DFT results

1. β-Si3N4(0001) bearing 6.0 NH2 groups and 6.0 NH groups per nm², reaction N-H* + MoCl5 → N-MoCl4* + HCl (first ligand exchange), 1.50 nm² surface cell: rev-vdW-DF2//r2SCAN+rVV10 (remark: r2SCAN+rVV10 missed its lab check on barriers; a lower path may exist) activation barrier (from the adsorbed state) 0.48 eV, transition-state energy (relative to the separated reactants) -0.83 eV, reverse barrier (from an intermediate) 0.23 eV
2. dissociative electron attachment to gas-phase RuOCl2 yielding O⁻ and RuCl2: PBE0-D3(BJ)//ωB97X-D3(BJ) (remark: not checked against measurements; a ground state's spin is unsure) thermochemical threshold energy at 0 K 2.68 eV
3. Mo(OH)* + H* → Mo* + H2O* on an Si-terminated Mo5Si3(110) slab: harmonic transition-state theory on optB88-vdW//rev-vdW-DF2 (remark: the same calculation in rev-vdW-DF2 missed its lab check on barriers; probably too high; only an estimate, as no saddle converged) log10 of the forward rate constant in s⁻¹ (200 °C, per site at unit coverages) -7.2, log10 of the forward rate constant in s⁻¹ (300 °C, per site at unit coverages) -3.6, log10 of the forward rate constant in s⁻¹ (400 °C, per site at unit coverages) -1.0, log10 of the backward rate constant in s⁻¹ (300 °C, per site at unit coverages) 13.1
4. TiN (Fm-3m, #225), Co_{N} center, element-rich limits at μ_i = μ_i(pure element) or where a vacancy formation energy reaches zero, other compounds neglected: RPBE on r2SCAN geometries (remark: not checked against measurements) solution energy (Ti-rich, Co from bulk Co) 3.02 eV, solution energy (N-rich, Co from bulk Co) 4.78 eV
5. ZnO (P63mc, #186), In substituting for Zn at an IDB*-type inversion domain boundary on (10-10), defect charge of +1: PBEsol on r2SCAN geometries (remark: not checked against measurements) segregation energy (on the site nearest the fault plane, negative if bound) 0.011 eV, segregation energy (on the lowest site near the fault, negative if bound) -0.028 eV
6. Al3Sc (Pm-3m, #221), Al_{i} center: r2SCAN + dilute-defect thermodynamics (remark: not checked against measurements) effective formation energy at low temperature (stoichiometric crystal) 3.18 eV
7. Nb (Im-3m, #229), isolated 0.5 nm thick (100) slab, thickness 3 ML, temperature 300 K, current direction [001]: PBEsol + non-self-consistent spin-orbit coupling on rescaled r2SCAN geometries (remark: not checked against measurements) ballistic conductance per width (Fermi level shifted by -0.2 eV) 8.46 G₀/nm, ballistic conductance per width (Fermi level shifted by -0.1 eV) 8.11 G₀/nm, ballistic conductance per width (Fermi level shifted by +0.1 eV) 5.00 G₀/nm, ballistic conductance per width (Fermi level shifted by +0.2 eV) 3.87 G₀/nm
8. clean (111) facet of Cu, reaction [C2H3O2]* + Hf(NMe2)4 → NMe2* + [C2H3O2]Hf(NMe2)3* (Hf(NMe2)4 = tetrakis(dimethylamido)hafnium) at a full inhibitor layer of acetic acid (bound by AcOH → C2H3O2* + ½ H2; 6.7 per nm²), less one molecule per cell,, at a gas pressure of 10 Pa, in a 1.48 nm² simulation cell: transition-state theory on r2SCAN+rVV10 (remark: not checked against measurements; from a constrained structure, not a true saddle; the top may be a constrained point on the way into the layer; with estimated vibrations) Arrhenius activation energy of the reaction from the adsorbed state (250 °C) 0.62 eV, log10 of the prefactor of the reaction from the adsorbed state in s⁻¹ (250 °C) 9.9, log10 of the rate constant of the reaction from the adsorbed state in s⁻¹ (250 °C) 3.9, log10 of the reverse rate constant in s⁻¹ (250 °C) 5.8, log10 of the forward rate per site in s⁻¹, ignoring the reverse reaction (250 °C) -3.6
9. Mo(110) with adsorbed BOC(CH3)(CHC(CH3)(O)): rev-vdW-DF2 (remark: some starts fell apart, so it may be short-lived) net Bader charge on the adsorbate -1.56 e, work function change on adsorption (one adsorbate per 1.12 nm²) -0.35 eV, highest harmonic wavenumber of the adsorbate 3026 cm-1
10. EtOH adsorbed on Si(100)-(2×1), with one F on each dimer atom, coverage 0.85 per nm², intact: r2SCAN+rVV10 (remark: not checked against measurements) adsorption energy (negative if bound) -0.64 eV
11. amorphous InGaZnO4 of low density (5.24 g/cm³), Zn atom (bonded to 4 O at 1.96 to 2.02 Å), defect-free, quenched sample 4: HSE06 on r2SCAN geometries (remark: such values missed their lab check; a learned potential made the glass; the sign means little, as η is near 1) quadrupole coupling C_Q of ⁶⁷Zn 14.2 MHz
12. Si nitride Si-N bond cleavage by HF + H3O⁺ (SiF3-NH2 cluster, water as solvent), with 3 extra water molecules treated explicitly, 1 mol L⁻¹ preassembled etchant, via an associative pathway: ωB97M-V/C-PCM//B3LYP-D4 (remark: this method missed its lab check; ωB97M-V's Si-N barriers are far below those from measured etch rates) Gibbs energy barrier at 25 °C (largest rise from the reactants or any minimum reached first) 72.2 kJ/mol, log10 of the Eyring rate per bond in s⁻¹ (25 °C, 1 mol/L of preassociated etchant) 0.1